Simulation summary

Formula  Symmetry  Method  Result
Cd3MgSe4  P-43m  r²SCAN+rVV10  degree of elongation of the equilibrium particle shape 1; degree of flatness of the equilibrium particle shape 1; dominant facet family's share of the equilibrium crystal shape (ECS) area 91 %; area-averaged γ of the equilibrium crystal shape (ECS) 0.52 J m⁻²; 5 nm particle formation energy -0.787 eV/atom; sphericity of the Wulff shape 0.925
GaIn7P8  F-43m  r²SCAN+rVV10  degree of elongation of the equilibrium particle shape 1; degree of flatness of the equilibrium particle shape 1; area-averaged γ of the equilibrium crystal shape (ECS) 0.87 J m⁻²; 5 nm particle formation energy -0.185 eV/atom; sphericity of the Wulff shape 0.924
OSnTi3  Cmcm  r²SCAN  degree of elongation of the equilibrium particle shape 1.17; degree of flatness of the equilibrium particle shape 1.14; dominant facet family's share of the equilibrium crystal shape (ECS) area 52 %; area-averaged γ of the equilibrium crystal shape (ECS) 1.35 J m⁻²; 5 nm particle formation energy -1.141 eV/atom; sphericity of the Wulff shape 0.90
molybdenum digermanide  Pnma  r²SCAN  degree of elongation of the equilibrium particle shape 1.06; degree of flatness of the equilibrium particle shape 1.07; dominant facet family's share of the equilibrium crystal shape (ECS) area 26 %; area-averaged γ of the equilibrium crystal shape (ECS) 1.81 J m⁻²; 5 nm particle formation energy 0.078 eV/atom; sphericity of the Wulff shape 0.96
AgAsS  Pnma  r²SCAN+rVV10  degree of elongation of the equilibrium particle shape 1.11; degree of flatness of the equilibrium particle shape 1.041; dominant facet family's share of the equilibrium crystal shape (ECS) area 23 %; area-averaged γ of the equilibrium crystal shape (ECS) 0.50 J m⁻²; 5 nm particle formation energy -0.007 eV/atom
HfTi3N4  Cmmm  r²SCAN  degree of elongation of the equilibrium particle shape 1.02; degree of flatness of the equilibrium particle shape 1; area-averaged γ of the equilibrium crystal shape (ECS) 1.506 J m⁻²; 5 nm particle formation energy -1.765 eV/atom; sphericity of the Wulff shape 0.81
Ga2O6Sr3  I4/mmm  r²SCAN+U  degree of elongation of the equilibrium particle shape 1; degree of flatness of the equilibrium particle shape 1.16; dominant facet family's share of the equilibrium crystal shape (ECS) area 36 %; area-averaged γ of the equilibrium crystal shape (ECS) 0.91 J m⁻²; 5 nm particle formation energy -2.629 eV/atom; sphericity of the Wulff shape 0.915
Y2Ni2Sn  Immm  r²SCAN+rVV10  degree of elongation of the equilibrium particle shape 1.03; degree of flatness of the equilibrium particle shape 1.069; area-averaged γ of the equilibrium crystal shape (ECS) 1.41 J m⁻²; 5 nm particle formation energy -0.378 eV/atom; sphericity of the Wulff shape 0.94
Ag2BGaO4  I-4  r²SCAN  degree of elongation of the equilibrium particle shape 1.08; degree of flatness of the equilibrium particle shape 1; dominant facet family's share of the equilibrium crystal shape (ECS) area 100 %; area-averaged γ of the equilibrium crystal shape (ECS) 0.59 J m⁻²; 5 nm particle formation energy -1.418 eV/atom; sphericity of the Wulff shape 0.84
zinc hexafluorotitanate  R-3  r²SCAN  degree of elongation of the equilibrium particle shape 1; degree of flatness of the equilibrium particle shape 1.01; dominant facet family's share of the equilibrium crystal shape (ECS) area 88 %; area-averaged γ of the equilibrium crystal shape (ECS) 0.36 J m⁻²; 5 nm particle formation energy -3.244 eV/atom; sphericity of the Wulff shape 0.852
O4TeZn  Cmmm  r²SCAN  degree of elongation of the equilibrium particle shape 1.03; degree of flatness of the equilibrium particle shape 4.08; dominant facet family's share of the equilibrium crystal shape (ECS) area 66 %; area-averaged γ of the equilibrium crystal shape (ECS) 0.562 J m⁻²; 5 nm particle formation energy -1.159 eV/atom; sphericity of the Wulff shape 0.67
Sb3Zr5  P63/mcm  r²SCAN+rVV10  degree of elongation of the equilibrium particle shape 1; degree of flatness of the equilibrium particle shape 1.113; dominant facet family's share of the equilibrium crystal shape (ECS) area 28 %; area-averaged γ of the equilibrium crystal shape (ECS) 1.45 J m⁻²; 5 nm particle formation energy -0.544 eV/atom; sphericity of the Wulff shape 0.97
AsKZn  P63/mmc  r²SCAN+rVV10  degree of elongation of the equilibrium particle shape 1; degree of flatness of the equilibrium particle shape 1.09; dominant facet family's share of the equilibrium crystal shape (ECS) area 61 %; area-averaged γ of the equilibrium crystal shape (ECS) 0.62 J m⁻²; 5 nm particle formation energy -0.465 eV/atom; sphericity of the Wulff shape 0.94
BaO8P2Pt  C2/m  r²SCAN+rVV10  degree of elongation of the equilibrium particle shape 1.28; degree of flatness of the equilibrium particle shape 1.047; dominant facet family's share of the equilibrium crystal shape (ECS) area 32 %; area-averaged γ of the equilibrium crystal shape (ECS) 1.11 J m⁻²; 5 nm particle formation energy -2.139 eV/atom; sphericity of the Wulff shape 0.92
MgTi4N5  Immm  r²SCAN  degree of elongation of the equilibrium particle shape 1.02; degree of flatness of the equilibrium particle shape 1; area-averaged γ of the equilibrium crystal shape (ECS) 1.41 J m⁻²; 5 nm particle formation energy -1.677 eV/atom; sphericity of the Wulff shape 0.81
AsS4Sc6  Cmcm  r²SCAN  degree of elongation of the equilibrium particle shape 1.16; degree of flatness of the equilibrium particle shape 1.052; dominant facet family's share of the equilibrium crystal shape (ECS) area 50 %; area-averaged γ of the equilibrium crystal shape (ECS) 0.88 J m⁻²; 5 nm particle formation energy -1.694 eV/atom; sphericity of the Wulff shape 0.88
alpha-gallium(III) oxide  R-3c  r²SCAN+rVV10  degree of elongation of the equilibrium particle shape 1; degree of flatness of the equilibrium particle shape 1.134; dominant facet family's share of the equilibrium crystal shape (ECS) area 48 %; area-averaged γ of the equilibrium crystal shape (ECS) 1.71 J m⁻²; 5 nm particle formation energy -2.012 eV/atom; sphericity of the Wulff shape 0.95
Cu2HgO4  I41/a  r²SCAN+rVV10  degree of elongation of the equilibrium particle shape 1.19; degree of flatness of the equilibrium particle shape 1; area-averaged γ of the equilibrium crystal shape (ECS) 1.38 J m⁻²; 5 nm particle formation energy -0.494 eV/atom
F4PdSr  I4/mcm  r²SCAN+rVV10  degree of elongation of the equilibrium particle shape 1.27; degree of flatness of the equilibrium particle shape 1; dominant facet family's share of the equilibrium crystal shape (ECS) area 41 %; area-averaged γ of the equilibrium crystal shape (ECS) 0.73 J m⁻²; 5 nm particle formation energy -2.771 eV/atom; sphericity of the Wulff shape 0.93
La6PdRh3  P21/m  r²SCAN+rVV10  degree of elongation of the equilibrium particle shape 1.09; degree of flatness of the equilibrium particle shape 1.241; dominant facet family's share of the equilibrium crystal shape (ECS) area 23 %; area-averaged γ of the equilibrium crystal shape (ECS) 0.89 J m⁻²; 5 nm particle formation energy -0.436 eV/atom; sphericity of the Wulff shape 0.92
LaCo5P3  Cmcm  r²SCAN  degree of elongation of the equilibrium particle shape 1.01; degree of flatness of the equilibrium particle shape 1.052; dominant facet family's share of the equilibrium crystal shape (ECS) area 18 %; area-averaged γ of the equilibrium crystal shape (ECS) 1.77 J m⁻²; 5 nm particle formation energy -0.537 eV/atom; sphericity of the Wulff shape 0.96
Mn3Ni5  Cmmm  r²SCAN  degree of elongation of the equilibrium particle shape 1; degree of flatness of the equilibrium particle shape 1.03; area-averaged γ of the equilibrium crystal shape (ECS) 2.283 J m⁻²; 5 nm particle formation energy -0.013 eV/atom; sphericity of the Wulff shape 0.95
zinc-blende cadmium selenide  -  r²SCAN+rVV10  degree of elongation of the equilibrium particle shape 1; degree of flatness of the equilibrium particle shape 1; area-averaged γ of the equilibrium crystal shape (ECS) 0.482 J m⁻²; 5 nm particle formation energy -0.615 eV/atom; sphericity of the Wulff shape 0.92
La3O6Sc  R-3  r²SCAN  degree of elongation of the equilibrium particle shape 1; degree of flatness of the equilibrium particle shape 1.03; dominant facet family's share of the equilibrium crystal shape (ECS) area 36 %; area-averaged γ of the equilibrium crystal shape (ECS) 0.98 J m⁻²; 5 nm particle formation energy -3.583 eV/atom; sphericity of the Wulff shape 0.92
N3Sc2Y  P-3m1  r²SCAN  degree of elongation of the equilibrium particle shape 1; degree of flatness of the equilibrium particle shape 1; dominant facet family's share of the equilibrium crystal shape (ECS) area 100 %; area-averaged γ of the equilibrium crystal shape (ECS) 1.187 J m⁻²; 5 nm particle formation energy -1.915 eV/atom; sphericity of the Wulff shape 0.81
La5Pb3  P63/mcm  r²SCAN  degree of elongation of the equilibrium particle shape 1; degree of flatness of the equilibrium particle shape 1.13; dominant facet family's share of the equilibrium crystal shape (ECS) area 38 %; area-averaged γ of the equilibrium crystal shape (ECS) 0.79 J m⁻²; 5 nm particle formation energy -0.529 eV/atom; sphericity of the Wulff shape 0.95
CoInLa4  C2/m  r²SCAN+rVV10  degree of elongation of the equilibrium particle shape 1.04; degree of flatness of the equilibrium particle shape 1.09; dominant facet family's share of the equilibrium crystal shape (ECS) area 29 %; area-averaged γ of the equilibrium crystal shape (ECS) 0.90 J m⁻²; 5 nm particle formation energy -0.049 eV/atom; sphericity of the Wulff shape 0.94
In5Pd2Sc4  P2/m  r²SCAN  degree of elongation of the equilibrium particle shape 1.02; degree of flatness of the equilibrium particle shape 1.014; dominant facet family's share of the equilibrium crystal shape (ECS) area 18 %; area-averaged γ of the equilibrium crystal shape (ECS) 1.13 J m⁻²; 5 nm particle formation energy -0.472 eV/atom; sphericity of the Wulff shape 0.95
CaPtSb  Pnma  r²SCAN+rVV10  degree of elongation of the equilibrium particle shape 1.01; degree of flatness of the equilibrium particle shape 1.19; dominant facet family's share of the equilibrium crystal shape (ECS) area 34 %; area-averaged γ of the equilibrium crystal shape (ECS) 1.025 J m⁻²; 5 nm particle formation energy -0.899 eV/atom; sphericity of the Wulff shape 0.95
GdAg2  I4/mmm  r²SCAN  degree of elongation of the equilibrium particle shape 1.16; degree of flatness of the equilibrium particle shape 1; dominant facet family's share of the equilibrium crystal shape (ECS) area 34 %; area-averaged γ of the equilibrium crystal shape (ECS) 1.08 J m⁻²; 5 nm particle formation energy -0.060 eV/atom; sphericity of the Wulff shape 0.93
Hf3GeO8  I-42m  r²SCAN  degree of elongation of the equilibrium particle shape 1; degree of flatness of the equilibrium particle shape 1.14; area-averaged γ of the equilibrium crystal shape (ECS) 1.56 J m⁻²; 5 nm particle formation energy -3.169 eV/atom; sphericity of the Wulff shape 0.95
B2Co2Ta  I4/mmm  r²SCAN  degree of elongation of the equilibrium particle shape 1; degree of flatness of the equilibrium particle shape 1.05; dominant facet family's share of the equilibrium crystal shape (ECS) area 45 %; area-averaged γ of the equilibrium crystal shape (ECS) 3.191 J m⁻²; 5 nm particle formation energy -0.262 eV/atom; sphericity of the Wulff shape 0.95